Simulation summary

VTa2NbC4 (#166) was studied in HSE06, where its theoretical electronic band gap equals 0.00 eV.